DFT results

Q: What does DFT (r2SCAN) give for substitutional As on the S site (As_S) (next to 2 Cd and 2 Zn) in ordered Cd₀.₂₅Zn₀.₇₅S in P4̄m2, tetragonal (doped with 12.5% arsenic)?
A: The unit cell dimension a is 3.856 angstrom, the length of lattice vector c is 11.41 angstrom, the average bond length at the dopant site (4 nearest neighbors) is 2.495 angstrom and the relative change in volume per atom is 1.458 %.

Q: What does DFT (r2SCAN) give for ordered Ga₀.₅Al₀.₅N in Pna2₁, orthorhombic?
A: The unit cell dimension a is 5.448 angstrom, the unit-cell parameter b is 6.286 angstrom, the length of lattice vector c is 5.094 angstrom, the ρ is 4.748 g/cm^3, the nearest-neighbor distance averaged over all atoms is 1.901 angstrom and the smallest interatomic separation is 1.883 angstrom.

Q: What does DFT (r2SCAN) give for Ni₂CoPtB₄ in Pm, monoclinic?
A: The unit cell dimension a is 3.945 angstrom, the unit-cell parameter b is 3.031 angstrom, the length of lattice vector c is 5.760 angstrom, the ρ is 9.997 g/cm^3, the nearest-neighbor distance averaged over all atoms is 1.963 angstrom and the mean Pt–neighbor distance (7 nearest neighbors) is 2.289 angstrom.

Q: What does DFT (r2SCAN) give for Ni₃Fe₂Ca in P6/mmm, hexagonal?
A: The unit cell dimension a is 5.073 angstrom and the length of lattice vector c is 3.818 angstrom.

Q: What does DFT-PBEsol give for In₄Au₂Pd in P1̄, triclinic?
A: The unit cell dimension a is 3.650 angstrom, the unit-cell parameter b is 7.160 angstrom, the length of lattice vector c is 6.695 angstrom, the ρ is 10.72 g/cm^3, the nearest-neighbor distance averaged over all atoms is 2.736 angstrom and the mean In–neighbor distance (5 nearest neighbors) is 2.792 angstrom.

Q: What does DFT (r2SCAN) give for substitutional Ru on the Fe site (Ru_Fe) in Al₂Ir₂Fe₂TiZr in P4̄m2, tetragonal (sublattice concentration 1/8)?
A: The unit cell dimension a is 4.294 angstrom, the length of lattice vector c is 6.100 angstrom, the average bond length at the dopant site (14 nearest neighbors) is 2.825 angstrom and the relative change in volume per atom is 0.717 %.

Task: estimate the r2SCAN+rVV10 result for TaSnPtS6 in P1 (remark: doubtful: the cell's symmetry or starting geometry may have kept it from a lower structure).
Answer: unit cell dimension a 3.537 angstrom, unit-cell parameter b 5.699 angstrom and length of lattice vector c 9.550 angstrom

Task: estimate the DFT (r2SCAN) result for substitutional Ge on the P site (Ge_P) in Al₂BP₂As in I4̄m2, tetragonal (sublattice concentration 1/18).
Answer: unit cell dimension a 3.654 angstrom, length of lattice vector c 16.35 angstrom, average bond length at the dopant site (4 nearest neighbors) 2.305 angstrom and relative change in volume per atom 0.408 %

Task: estimate the DFT (r2SCAN) result for substitutional Cd on the In site (Cd_In) in InRuMg₂ in P6₃/mmc, hexagonal (sublattice concentration 1/8).
Answer: unit cell dimension a 4.621 angstrom, length of lattice vector c 8.335 angstrom, average bond length at the dopant site (3 nearest neighbors) 2.695 angstrom and relative change in volume per atom -0.163 %

Q: What does DFT (r2SCAN) give for CaBa₂O₃ in Immm, orthorhombic?
A: The unit cell dimension a is 3.691 angstrom, the unit-cell parameter b is 5.318 angstrom, the length of lattice vector c is 11.44 angstrom, the ρ is 5.365 g/cm^3, the nearest-neighbor distance averaged over all atoms is 2.553 angstrom and the mean Ca–neighbor distance (6 nearest neighbors) is 2.532 angstrom.

Q: What does DFT (r2SCAN) give for CaIrB in C2/m?
A: The unit cell dimension a is 6.975 angstrom, the unit-cell parameter b is 8.902 angstrom and the length of lattice vector c is 6.934 angstrom.

Task: estimate the HSE06+D3 result for substitutional Sn on the B site (Sn_B) in Be₂H₄BNO₃F₂ in R3, rhombohedral (sublattice concentration 1/4).
Answer: unit cell dimension a 4.520 angstrom, length of lattice vector c 19.23 angstrom, average bond length at the dopant site (3 nearest neighbors) 1.966 angstrom and relative change in volume per atom 4.255 %

Task: estimate the DFT (r2SCAN) result for substitutional Ge on the Tl site (Ge_Tl) in CoTlF₆ in R3̄, rhombohedral (sublattice concentration 1/4).
Answer: unit cell dimension a 5.069 angstrom, length of lattice vector c 14.14 angstrom, average bond length at the dopant site (6 nearest neighbors) 1.817 angstrom and relative change in volume per atom -2.346 %

Task: estimate the hybrid DFT (HSE06) result for Tc substituting for Mn in RbMnO4 in Pnma (1 in 4).
Answer: unit cell dimension a 9.561 angstrom, unit-cell parameter b 6.047 angstrom, length of lattice vector c 7.808 angstrom, average bond length at the dopant site (4 nearest neighbors) 1.698 angstrom and relative change in volume per atom 2.569 %

Task: estimate the DFT (r2SCAN) result for As substituting for Sn in SnGe6Si in Pm (1 in 4).
Answer: unit cell dimension a 7.051 angstrom, unit-cell parameter b 4.066 angstrom, length of lattice vector c 7.027 angstrom, average bond length at the dopant site (4 nearest neighbors) 2.495 angstrom and relative change in volume per atom -0.556 %

Q: What does DFT (r2SCAN) give for Tl₂HSBr in P2₁/m, monoclinic?
A: The unit cell dimension a is 6.607 angstrom, the unit-cell parameter b is 4.662 angstrom, the length of lattice vector c is 9.396 angstrom, the ρ is 6.376 g/cm^3, the nearest-neighbor distance averaged over all atoms is 2.395 angstrom and the conventional unit cell angle β is 110.1 degrees.